First-principles data

[LAK] Pt5Al3 (space group Pbam), r2SCAN structure, axes c < a < b: ballistic-limit conductance per cross-sectional area, current crossing the (111) plane = 0.350 ×10¹⁵ S/m²
[PBEsol] Ti_4 on tetragonal W2N (β-Mo2N type), clean (001) surface, most stable cluster geometry obtained, surface reaction not included (remark: the same calculation in r2SCAN+rVV10 missed its lab check; rests on an intact structure that is metastable against reacting with the surface; the surface is metastable, as it has a lower form): Eb/n relative to isolated adatoms (positive = attractive) = 0.50 eV, energy to remove one atom from the cluster as an isolated adatom = 1.17 eV, E/atom above the bulk metal = -0.16 eV, per-atom atomization energy of the supported cluster, to free atoms and the bare surface = 5.99 eV, E_2 + E_2 − EN (adsorbed clusters, N the total number of atoms) = 1.33 eV
[PBE0-D3(BJ)//ωB97X-D3(BJ)] gas-phase dissociative ionization e⁻ + ZrEt → Zr + C2H5⁺ + 2 e⁻ (remark: not checked against measurements; a ground state's spin is unsure; an atom's spin-orbit lowering may be too small): thermochemical reaction threshold ΔE(0 K) = 10.64 eV
[r2SCAN-D4//ωB97X-D3(BJ)] gas-phase dissociative electron attachment e⁻ + RhCp(CO)(SMe2) → Rh(CO)(SMe2) + Cp⁻ (remark: not checked against measurements): thermochemical reaction threshold ΔE(0 K) = 1.75 eV
[LDA] Ba,W-codoped polar orthorhombic ZrO2 (Pca2₁) with 6.25% Ba and 6.25% W on the cation sites, zero stress, single Zr28Ba2W2O64 SQS, single domain, axis 1 ∥ long axis, axis 3 ∥ P (fluorite reference) (remark: not checked against measurements): elastic constant C44 = 73 GPa, elastic constant C55 = 72 GPa, elastic constant C66 = 107 GPa
[HSE06] O vacancy near the interface of monoclinic-phase HfO2(001) on an amorphous SiO2 layer, z = 3.5 Å into a-SiO2 (z = 0 at interface 2), bonding neighbors: 2 Si (remark: one site in one model; a metastable level; this method missed its lab check): optical level for charge +1 to 0, above the valence-band maximum of monoclinic HfO2 = 3.15 eV, E(q = 0, geometry of q = +1) − E(q = 0, relaxed geometry) = 2.06 eV, offset ΔQ of the potential energy minima in the configuration coordinate diagram, +1/0 = 3.3 amu^½ Å
[HSE06] bixbyite In2O3 (space group Ia-3), Ca_In center, Wyckoff position 24d, coordinated by 6 O at an average distance of 2.19 Å (remark: this charge state isn't settled): distance between Ca and its nearest neighbor O in the +1 charge state = 2.23 Å, off-center distance of the Ca dopant, charge state +1 = 0.19 Å, distance between Ca and its nearest neighbor O in the -1 charge state = 2.24 Å, off-center distance of the Ca dopant, charge state -1 = 0.01 Å
[r2SCAN] amorphous 2:3:1 indium-gallium-zinc oxide, 24 In atoms, no defects, quench #1 (remark: not checked against measurements; a learned potential made the glass): average initial-state chemical shift in In 1s binding energy for the 11 sites that are 5-fold coordinated by oxygen, referenced to the mean over all indium sites = 0.13 eV, average initial-state chemical shift in In 1s binding energy for the 12 sites that are 6-fold coordinated by oxygen, referenced to the mean over all indium sites = -0.16 eV
[HSE06 on r2SCAN geometries] amorphous Ga-Zn oxide (Ga:Zn = 2:1), O atom (bonded to 2 Ga and 1 Zn; 3.20 Å from the defect) at an O vacancy holding two H (charge +2; as one H on metal and a hydroxyl; the missing O was bonded to 3 Ga; nearest metals Ga at 1.6 Å, Ga at 2.0 Å, Ga at 2.3 Å, Zn at 3.1 Å and Ga at 3.2 Å) (remark: such values missed their lab check; a learned potential made the glass): nuclear quadrupole coupling constant C_Q of ¹⁷O = 6.29 MHz
[r2SCAN with HSE06 band edges] tetragonal ZrSiO4 (space group I4_1/amd), Na_i center, growth conditions chosen to minimise the dopant's formation energy, Na chemical potential -0.78 eV referenced to the element (remark: a lower state may be missing; not checked against measurements): defect formation energy at the valence band maximum (q = +1) = -1.54 eV, defect formation energy at the valence band maximum (q = 0) = 4.08 eV, formation energy for EF in the middle of the band gap = 1.69 eV
[r2SCAN + Boltzmann transport] LaCu2 (space group P6/mmm) (remark: this method missed its lab check): electrical resistivity due to phonon scattering at 295 K, current along a = 16.4 uOhm cm, phonon-limited electrical resistivity along c at 295 K = 27.7 uOhm cm, phonon-limited electrical resistivity at 295 K, averaged over directions = 19.0 uOhm cm
[ωB97M-V/SMD//B3LYP-D4 with 12 explicit outer waters] loss of H⁺ and H2O from [Cu(C2HO4)(H2O)5]⁺ to give [Cu(C2O4)(H2O)4] in water, ligand, in any protonation state: oxalate (remark: this method missed its lab check; the method's mean absolute error on like measurements is 1.6 log units): acid dissociation constant (pKa) at 25 °C = -4.2, standard-state reaction Gibbs free energy (25 °C) = -24.2 kJ/mol
[HSE06 ΔSCF on r2SCAN geometries] amorphous In-Ga-Zn oxide (In:Ga:Zn = 2:2:1), O atom (neighbours Ga at 1.81 Å (which has 4 O), Ga at 1.84 Å (4 O), In at 2.20 Å (6 O); 2.38 Å from the defect) at interstitial H (charge -1; as H on metal; nearest metals In at 1.7 Å, Ga at 2.5 Å, Ga at 2.6 Å, Ga at 3.3 Å and Ga at 3.3 Å) (remark: not checked against measurements; a learned potential made the glass; the structure isn't a minimum in HSE06; usually not the lowest form at this charge; without the cell's charged background, about 0.2 eV higher per unit of positive charge): ΔBE(O 1s) relative to the O mean in the defect-free film = -0.01 eV
[PBE0-D3(BJ)//ωB97X-D3(BJ)] gas-phase dissociative ionization e⁻ + Sn(vinyl) → Sn⁺ + C2H3 + 2 e⁻ (remark: not checked against measurements): thermochemical reaction threshold ΔE(0 K) = 9.76 eV
[transition-state theory on r2SCAN+rVV10] amorphous TiO2 with 4.1 OH per 100 Å² of surface, MoCl5 adsorbed on a full inhibitor layer of butylphosphonic acid (bound by BuPO3H2 + OH* → PC4H10O3* + H2O; 3.4 per nm²), supercell area of 1.46 nm² (remark: not checked against measurements; one patch of a glass that a learned potential made; with estimated vibrations): Arrhenius activation energy of molecular desorption at 400 °C = 0.60 eV, log10 of the frequency factor for molecular desorption in s⁻¹ at 400 °C = 16.5, log10(k_des/s⁻¹) for molecular desorption at 250 °C = 10.8, log10(k_des/s⁻¹) for molecular desorption at 400 °C = 12.1, log10(k_des/s⁻¹) for molecular desorption at 550 °C = 12.9
[r2SCAN] polar o-HfO2 with 25% of the cations replaced by Zr, zero stress, single Hf24Zr8O64 SQS, single domain, axis 1 ∥ long axis, axis 3 ∥ P (fluorite reference) (remark: not checked against measurements): elastic constant C11 = 382 GPa, elastic constant C22 = 411 GPa, elastic constant C33 = 403 GPa, elastic constant C23 = 132 GPa, elastic constant C13 = 110 GPa, elastic constant C12 = 146 GPa